* Si_2O≡Si dangling bond near the interface in Si(001)/SiO2/HfO2, 0.6 Å into the Si from interface 1, the upper (001) face of Si against SiO2, total charge 0, reaction: Si-H + NH3 → Si-NH2 + H2: HISS (remark: one path at one site in one model; not checked against measurements) forward energy barrier 1.72 eV, Ea,rev 1.71 eV, energy difference between final and initial states, E_f − Ei 0.01 eV
* amorphous Al2O3 with 7.2 OH groups/nm², surface O atom (bonded to 3 Al, and to Hf of the adsorbate; 1.8 Å below the adsorbate-free surface's top heavy atom) beside intact adsorbed HfCl4, coverage 0.90 per nm²: HSE06 ΔSCF on r2SCAN+rVV10 geometries (remark: its lab check passed, but had no case like this; one small patch, and a learned potential made the glass; the surface is metastable, as it has a lower form; a bond of the surface opens) O 1s binding energy (referenced to the vacuum level of the adsorbate-free surface, calibrated to one measured line) 535.96 eV, ΔBE(O 1s) vs. the substrate peak -0.03 eV
* 4H-carborundum (space group P63mc), point defect Fe_i, 4H polytype, neutral, 2 unpaired electrons, averaged over directions: PBEsol (partly with r2SCAN force constants) + T-matrix and Boltzmann transport (remark: the same calculation in r2SCAN missed its lab check; leaves out scattering by the defect's spin or reorientation; rough, as it's largely extrapolated to long waves; from a small supercell, whose images affect the defect strongly; rough, as its distortion may be an artifact of one k-point) 300 K lattice thermal conductivity at a defect density of 1E21 cm-3 58.6 W/(m·K)
* short-circuited SrRuO3(001)/wurtzite AlN(0001)/SrRuO3(001) capacitor with SrO-terminated electrodes, 8 cation planes thick, cubic perovskite SrRuO3 strained to fit the film, abrupt single-domain model: r2SCAN+rVV10 (remark: not checked against measurements) electrode ε2 (lower principal value, matched to film, tensile +) -3.1 %, maximum in-plane principal strain applied to the electrode to match the film (positive for tension) 0.7 %
* yttrium-substituted HfO2 in the ferroelectric o-phase (Pca21) with a cation doping level of 12.5%, a compensating vacancy concentration of 3.12% of O sites and sequential dopant filling of adjacent (001) cation layers, stress-free, Hf28Y4O62 cell: r²SCAN (remark: not checked against measurements; a more distorted form of the stress-free polar phase is lower) orientationally averaged ε∞ 4.58
* Mo((CH3)3CN)2(N(CH3)2)2 adsorbed on Mo(110) precovered with 4.6 O per nm², 1.75 nm² cell: rev-vdW-DF2 net Bader charge of the adsorbate -1.35 e, change in work function due to adsorption -1.22 eV, top harmonic vibrational frequency of the adsorbed species 3090 1/cm
* α-quartz SiO2 (space group P3221), Be on Si's site, charge -1, spin 1/2, about C1 symmetry, nucleus: Si with 4 O at 1.61 to 1.62 Å, 4.25 Å from the atom with the most spin: r2SCAN on HSE06 geometries (remark: the isotropic part lacks core polarization) ²⁹Si Fermi contact term -2.45 MHz, ²⁹Si dipolar hyperfine coupling T (A∥ = a_iso + 2T) -0.40 MHz
* amorphous Ga-Zn-O with Ga:Zn = 5:1, O atom (bonded to 3 Ga; to 4 Ga without the defect; 2.40 Å from the defect) at an O vacancy holding two H (charge +2; as one H on metal and a hydroxyl; the missing O was bonded to 2 Ga and 2 Zn; nearest metals Ga at 1.8 Å, Zn at 2.2 Å, Ga at 2.3 Å, Zn at 2.5 Å and Ga at 3.2 Å): LAK on r2SCAN geometries (remark: such values missed their lab check; a learned potential made the glass) NQCC C_Q for ¹⁷O 5.11 MHz
* the gas-phase dissociative ionization e⁻ + GeH(NMe2)2 → GeH(NMe2) + NMe2⁺ + 2 e⁻: PBE0-D3(BJ)//ωB97X-D3(BJ) (remark: not checked against measurements; a ground state's spin is unsure; the ion is taken intact, though it has a lower isomer) thermochemical reaction threshold ΔE(0 K) 9.96 eV
* copper dialuminide (space group I4/mcm), freestanding 0.49-nm-diameter nanowire oriented along the [110] direction, 11 atoms per repeat, as Al7Cu4: r²SCAN (remark: not checked against measurements; partly reconstructed from the ideal cut) formation energy per atom relative to the bulk compound at 0 K (chemical potential of excess atoms taken from copper metal) 1.179 eV per atom, E_excess/A_nominal at 0 K (surplus atoms vs. metallic Cu) 1.60 J/m2
* Fe adatom on pristine freestanding monolayer h-BN, where it lands, in a periodic sheet of 72 atoms: r2SCAN+rVV10 E_HOMO − E_vac (atom side) -3.92 eV, ε_LUMO relative to E_vac on the atom's side -2.40 eV
* bare (010) surface of NiSi (space group Pnma, b < a and b < c), In atom (in CH3In; bonded to C, and to 2 Ni and 2 Si of the surface) of reacted InMe3 (split into CH3In (on Ni and Si) and 2 × CH3 (on Si)), coverage 0.89 per nm²: PBEsol ΔSCF on r2SCAN+rVV10 geometries (remark: its lab check passed, but had no case like this; the thin slab distorts; the surface is metastable, as it has a lower form; its calibration, in a metal, may not carry over; other products may be lower) binding energy Eb of the indium 3d5/2 level with respect to the Fermi energy after calibration to one experimental line 443.88 eV
* gas-phase dissociation Ru(acac)2(CO)2 → Ru(acac)2(CO) + CO, acac: acetylacetonato: PBE0-D3(BJ)//ωB97X-D3(BJ) (remark: not checked against measurements) bond dissociation energy D_0 1.77 eV
* the reaction SiCl4* → SiCl3* + Cl* on Si-terminated C54-TiSi2(111): r2SCAN+rVV10//rev-vdW-DF2 (remark: the same calculation in rev-vdW-DF2 missed its lab check) barrier height from the adsorbed reactant to the transition state 0.75 eV, TS energy vs. gas-phase reactant 0.36 eV
* aqueous Si-H bond oxidation with AcOOH as the oxidant in the Si(GeH3)3-H cluster used to model SiGe, 3 further explicit waters, etchant at 1 mol/L, one-step oxidation: ωB97M-V/SMD//B3LYP-D4 (remark: this method missed its lab check; probably too high, as this functional overestimates saddles with a long O-O bond) electronic energy of the transition state relative to the separated reactants (Si-O forms, H-O forms, Si-H breaks, O-O breaks and H transfer) 93.2 kJ/mol
* monoclinic zirconium(IV) oxide (space group P21/c), F_i-H_i, charge +1, C1 symmetry, local vibrational mode: the 2nd highest of 2, a bend or wag of H across its bond to O: RPBE at r2SCAN's lattice harmonic frequency ω 864 1/cm